According to LAK on r2SCAN geometries, an In atom (bonded to 6 O at 2.12 to 2.30 Å) (the higher in coupling of 2 such) in amorphous oxide of In and Zn in the atomic ratio 1:3 (quenched structure 3, no defects) (remark: such values missed their lab check, which had only other elements; a learned potential made the glass) has a quadrupole coupling constant C_Q of ¹¹⁵In of 157 MHz.
According to r2SCAN, N_Si at the ESF on the (111) plane in SiC (space group F-43m) (net charge +1 e) (remark: not checked against measurements) has a dopant segregation energy at the site closest to the fault plane, taken from the side of the polar fault with the lower dopant energy, negative values meaning segregation is favored of 0.147 eV and a dopant segregation energy at the most favorable site near the fault, taken from the side of the polar fault with the lower dopant energy, negative values meaning segregation is favored of 0.002 eV.
According to HSE06 ΔSCF on r2SCAN+rVV10 geometries, a C atom (bonded to 3 H and C) of intact adsorbed EtSH on adsorbate-free β-Si<sub>3</sub>N<sub>4</sub>(0001) (0.67 nm⁻² coverage) (remark: its lab check passed, but had no case like this; the surface is metastable, as it has a lower form; at best metastable, as a reacted form is lower) has a binding energy E<sub>b</sub> of the carbon 1s level with respect to the vacuum level of the surface without adsorbates (calibrated to one measured line) of 290.95 eV.
According to ωB97X-D3(BJ), gaseous SnMe(NMe2)3⁻ (doublet, anion of: tris(dimethylamido)(methyl)tin) has a minimum Hirshfeld spin population on a single dimethylamido ligand of 0.02 and a highest Hirshfeld spin population of any NMe2 group of 0.26.
At the r2SCAN level, polar orthorhombic (Pca21) Hf0.5Zr0.5O2 with B on 12.5% of the cation sites and compensating vacancies on 3.12% of the O sites (stress-free, one quasi-random Hf14Zr14B4O62 cell, uniform polarization reversal through the tetragonal structure) (remark: not checked against measurements; the tetragonal structure is no minimum here, so the path may pass by others) shows a switching barrier E<sub>b</sub> of 100.7 meV per formula unit, a reaction energy of polarization switching, E<sub>final</sub> − E<sub>initial</sub>, without dopant rearrangement of 12.2 meV per formula unit and a c-axis spontaneous polarization, half the polarization change on switching of 39.1 μC cm⁻².
At the PBEsol on HSE06 geometries level, a Si dangling bond (backed by three Si, a centre of the Pb family) (charge 0; spin moment 1 μB; 1.0 Å into the Si from the interface; nearest its centre are Si at 0.0 Å, Si at 2.3 Å and Si at 2.3 Å) in a stack of SiO2 on Si(110) (remark: atoms' shifts narrowly missed their lab check; one small model of the interface) shows a defect-induced Si 2p core-level binding-energy shift without final-state effects, for an individual atom 0.0 Å from the defect centre of 0.12 eV, a defect-induced ΔE<sub>B</sub>(Si 2p) (initial state, averaged over 3 atoms 2.3 Å from the defect center) of 0.02 eV, a defect-induced ΔE<sub>B</sub>(O 1s) (initial state, averaged over 2 atoms 3.3 Å from the defect center) of 0.01 eV, a defect-induced Si 2p core-level binding-energy shift without final-state effects, for an individual atom 3.7 Å from the defect centre of 0.03 eV, a defect-induced ΔE<sub>B</sub>(Si 2p) (initial state, averaged over 4 atoms 3.8 Å from the defect center) of 0.01 eV and a defect-induced ΔE<sub>B</sub>(Si 2p) (initial state, averaged over 2 atoms 3.9 Å from the defect center) of -0.01 eV.
At the HSE06 (partly with r2SCAN force constants) + T-matrix and Boltzmann transport level, the point defect As<sub>In</sub> in wurtzite InN (q = +2, defect density 1×10²⁰ cm⁻³, without phonon-carrier scattering, orientational average) (remark: the same calculation in r2SCAN missed its lab check on dopants that give free carriers; the defect's scattering is probably a little low) shows a suppression of the phonon thermal conductivity at 300 K of 48 % and an added lattice thermal resistivity Δ(1/κ<sub>L</sub>) at 300 K of 6.9 m K/kW.
At the dielectric-dependent range-separated hybrid r2SCAN level, an adatom of F on free-standing monolayer 1T-ZrSe2 (remark: depends on the cell's size; the same atoms are lower as another defect; a charge is only barely stable; such values missed their lab check) shows a charge-state transition level (0/+) referenced to the VBM of 0.01 eV, a charge-state transition level (0/+) under the CBM of 1.81 eV and a charge-state transition energy E(+1/0) on the absolute vacuum scale of -6.49 eV.
At the transition-state theory on r2SCAN+rVV10 with PBEsol's prefactor level, a single W adatom on Ru(0001) with Sn in a quarter of its top layer (remark: not checked against measurements; the slab's magnetism may be an artefact; the added element's arrangement is assumed; the prefactor is assumed, and may be tenfold off) shows a surface exchange rate per path for the adatom at 25 °C of 8.1e-22 s⁻¹, a surface exchange rate per path for the adatom at 100 °C of 4.5e-15 s⁻¹, a surface exchange rate per path for the adatom at 250 °C of 2.2e-07 s⁻¹ and a surface exchange rate per path for the adatom at 400 °C of 0.0039 s⁻¹.
At the PBEsol on HSE06 geometries level, the point defect N<sub>i</sub> in wurtzite GaN (space group P6<sub>3</sub>mc) (charge 0, spin 1/2, about Cs symmetry, nucleus: Ga with 4 N at 1.88 to 1.94 Å, 1.88 Å from the atom with the most spin) shows an e²qQ/h for ⁶⁹Ga of 20.2 MHz and a spin density integrated over the atom's Voronoi cell of -0.001 electrons.
According to B3LYP-D4/C-PCM, the second transition state in the aqueous oxidation of the Si-Si bond of Si(SiH3)(SnH3)(OH)-SiH3 (a cluster model of SiGeSn) by HO2⁻ (3 further explicit waters, etchant at 1 mol/L, multistep oxidation; at this point: Si-O forms, Si-Si breaks, O-O breaks and 3 H transfers) has an interatomic distance r(Si-Si) for the bond to the departing group of 2.434 Å, an imag. freq. (abs. value) of 499 1/cm, a r(Si–O, forming) of 2.609 Å and an angle θ between the incipient bond and the bond to the leaving group (LG) of 41 deg.
At the ωB97M-V//ωB97X-D3(BJ) level, gaseous SiH2ClI (name: chloroiodosilane) shows an energy of the relaxed cation relative to the cation at the neutral geometry of -0.28 eV.
According to LAK on r2SCAN geometries, an O atom (bonded to 2 In and 1 Ga at 1.84 to 2.18 Å) in amorphous InGaZnO_x (In/Ga/Zn molar ratio 4/1/1) (quenched structure 3, no defects) (remark: such values missed their lab check; a learned potential made the glass) has a ¹⁷O QCC (C_Q) of 5.86 MHz.
At the RPBE level, the (111)/(001) interphase boundary between fcc copper and CrB-structure ZrAl (listed bottom to top, common cell with 20:6 surface unit cells, peak strain 1.1%, successive crystals' close-packed directions rotated 2°) (remark: the same calculation in r2SCAN missed its lab check; an idealized interface) shows an adhesion work of ZrAl atop Cu of 2.25 J/m².
According to PBEsol, GaAs (space group F-43m) (compressed along the [100] axis, cell otherwise free to relax) has a true compressive stress at 0.8% compression of 0.62 GPa, a true compressive stress at 2% compression of 1.52 GPa, a true compressive stress at 4% compression of 2.91 GPa, a true compressive stress at 6% compression of 4.19 GPa, a true compressive stress at 8% compression of 5.27 GPa and a true compressive stress at 10% compression of 6.20 GPa.
According to transition-state theory on rev-vdW-DF2//r2SCAN+rVV10, the reaction Mo(CO)6 → Mo(CO)5* + CO on methylated amorphous SiO2 (a model of SiOCH), with 2.8 Si-CH3 and 1.4 OH per nm² (1.45 nm² cell, gas at 10 Pa) (remark: this method missed its lab check on sticking probabilities; one patch of a glass that a learned potential made; the slab may have a lower form) has an Arrhenius activation energy at 250 °C, relative to the adsorbed state of 1.34 eV, a log10 of the forward rate constant from the adsorbed state (s⁻¹) at 250 °C of 0.7, a log10(k_−1/s⁻¹) for the reverse step at 250 °C of 10.4 and a log10 of the reaction probability at 250 °C of -12.5.
At the optB88-vdW//r2SCAN+rVV10 level, the reaction O-H* + SiMe3(OMe) → O-SiMe3* + MeOH (SiMe3(OMe) = methoxytrimethylsilane) on amorphous HfO<sub>2</sub> surface with an OH density of 6.7 nm⁻² (surface cell area 1.19 nm²) (remark: r2SCAN+rVV10 missed its lab check on barriers; one patch of a glass that a learned potential made) shows an activation energy from the adsorbed state of 1.12 eV and a ΔE‡ relative to the separated reactants of -0.20 eV.
At the rev-vdW-DF2 level, SiCl<sub>3</sub>N(C(CH<sub>3</sub>)(NCH(CH<sub>3</sub>)<sub>2</sub>))(CH(CH<sub>3</sub>)<sub>2</sub>)* → SiCl<sub>2</sub>N(C(CH<sub>3</sub>)(NCH(CH<sub>3</sub>)<sub>2</sub>))(CH(CH<sub>3</sub>)<sub>2</sub>)* + Cl* on Si-terminated CoSi<sub>2</sub>(111) (remark: not checked against measurements; a lower, chelated state may have been missed) shows a reaction energy relative to isolated adsorbed species, without coadsorbate interactions of -1.59 eV.
According to HSE06 on r2SCAN+rVV10 geometries, Al<sub>0.75</sub>Sc<sub>0.25</sub>N with 6.25% cation-site Si doping compensated by 2.08% cation-site vacancies in the layered-hexagonal (h-BN-type) phase, layers held planar (cell and ions relaxed to zero stress, single Al<sub>32</sub>Sc<sub>12</sub>Si<sub>3</sub>N<sub>48</sub> SQS cell) (remark: this method missed its lab check) has a calculated energy band gap (counting any defect levels) of 3.19 eV.
At the r2SCAN+rVV10 on rescaled r2SCAN geometries level, O at a vacancy trap on the Si sublattice of Ni<sub>2</sub>Si (space group Pnma) (O coordination: 1 Si + 4 Ni, incl. E<sub>f</sub> of the Si vacancy, μ_O from O<sub>2</sub>(g), μ_Si from elemental Si) (remark: not checked against measurements) shows an E<sub>sol</sub> (no ZPE) of 1.42 eV and a solution energy including r2SCAN zero-point energy of 1.45 eV.
According to r2SCAN+rVV10, a free-standing (001) film of 6 cation layers cut from brookite (Pbca) TiO2 (indexed on a 9.2 × 5.4 × 5.1 Å cell, with 3 H2O taken up on each face per 50 Å² cell) (remark: not checked against measurements; sensitive to the arrangement of H; the k-mesh can miss a band edge) has an EA (bulk band edge, mean of both faces) of 4.19 eV.
According to scalar-relativistic r2SCAN, an isolated pair of neutral N and In atoms (lowest electronic state found) has a highest occupied molecular orbital (HOMO) energy at r = 1 Å of -7.10 eV, a highest occupied molecular orbital (HOMO) energy at r = 1.1 Å of -7.12 eV, a highest occupied molecular orbital (HOMO) energy at r = 1.2 Å of -7.00 eV, a highest occupied molecular orbital (HOMO) energy at r = 1.3 Å of -6.78 eV, a highest occupied molecular orbital (HOMO) energy at r = 1.4 Å of -6.51 eV and a highest occupied molecular orbital (HOMO) energy at r = 1.5 Å of -6.25 eV.
At the CCSD(T)//ωB97X-D3(BJ) level, gaseous SeEtCl (name: chloro(ethyl)selenium) (remark: not checked against measurements; spin-contaminated) shows a negative-ion vertical detachment energy of 2.83 eV.
At the ωB97M-V//ωB97X-D3(BJ) level, dissociative electron ionisation of isolated Co(CO)(NO)(PF<sub>3</sub>) (products: Co(CO)(PF<sub>3</sub>), NO⁺, 2 e⁻) (remark: not checked against measurements; the double hybrid and the other functionals disagree; spin-contaminated) shows a thermodynamic energy threshold E<sub>thr</sub> at 0 K of 11.04 eV.
At the ωB97M-V//ωB97X-D3(BJ) level, the gas-phase dissociation AlH2(tBu)⁺ → AlH(tBu) + H⁺ (remark: not checked against measurements) shows a ΔE of dissociation at 0 K of 9.02 eV.
According to LAK + defect scattering theory, the point defect Rh<sub>Ir</sub> in Ir (space group Fm-3m) (remark: spin-orbit coupling would change it) has a specific residual resistivity (dilute limit) of 0.227 μΩ cm per at.%.
According to RPBE, a Ga dangling bond back-bonded to three N atoms near the interface of SiO<sub>2</sub> on the polar faces of Al<sub>0.25</sub>Ga<sub>0.75</sub>N (0.6 Å into the Al0.25Ga0.75N from interface 1, the metal face, (0001), of Al0.25Ga0.75N against SiO2, total charge 0, reaction: among the atoms of Ga• + HF, a step that breaks O-H and forms O-H) (remark: one path at one site in one model; a more direct path may be much lower; more than one step, with one saddle converged; the reactants have a lower arrangement; not checked against measurements) has a forward reaction barrier of 0.96 eV.
At the r2SCAN+rVV10 level, the polar Pca2₁ phase of Hf<sub>0.5</sub>Zr<sub>0.5</sub>O<sub>2</sub> with 3.12 cat.% Ca and compensating vacancies on 1.56% of O sites (film orientation (001), -1% biaxial strain, Zr<sub>16</sub>Hf<sub>15</sub>CaO<sub>63</sub> simulation cell, one quasi-random structure) shows a cell volume per cation of 33.23 Å^3, a mean polar displacement of the anions from their fluorite sites of 0.281 Å and a mean biaxial stress (tension positive) of -4.7 GPa.
According to r2SCAN-D4//ωB97X-D3(BJ), gaseous Rh(SiH3)(CO)2 (name: dicarbonyl(silyl)rhodium) (remark: not checked against measurements) has an ionisation energy (vertical) of 8.24 eV, an AIE of 8.04 eV, a vertical first electron affinity of 1.44 eV, an AEA of 1.81 eV and a negative-ion vertical detachment energy of 1.97 eV.
According to a collision-limit estimate on CCSD(T)//PBE0-D3(BJ) with Lindemann falloff, the gas-phase reaction cyclo[C(CH2CH3)(SiH3)CHCHCHCH] → cyclo[C(SiH3)CHCHCHCH] + C2H5 (remark: not checked against measurements) has a log10 of the upper-bound first-order rate constant (s⁻¹) at 300 °C under 100 Pa of N<sub>2</sub> of -6.2.
According to RPBE//r2SCAN+rVV10, the reaction Ni* + 2 Cl* + 2 H(Me2amd)(g) → Ni vacancy + Ni(Me2amd)2(g) + 2 HCl(g) (Me2amd = N,N'-dimethylacetamidinate) at a top Ni atom (originally bonded to 5 Cl) on NiCl2(10-14) (1.44 nm² cell) (remark: r2SCAN+rVV10 missed its lab check on which materials etch; its electronic state is in doubt) has an overall reaction energy, normalized per atom removed of 1.91 eV.
According to PBE0-D3(BJ)/SMD//B3LYP-D4 with no outer waters, the aqueous complexation reaction [Y(H<sub>2</sub>O)<sub>8</sub>]³⁺ + NO<sub>3</sub>⁻ = [Y(NO<sub>3</sub>)(H<sub>2</sub>O)<sub>7</sub>]²⁺ + H<sub>2</sub>O (ligand, in any protonation state: nitrate) (remark: the same calculation in ωB97M-V/SMD missed its lab check; the method's mean absolute error on like measurements is 8.8 log units) has a binding constant expressed as log10 K at 25 °C of 0.8.